- tetragonal KHI$_{2}$ (space group I4/mcm), (100) surface, 11.8 Å slab: HSE12s calculated bandgap energy 4.79 eV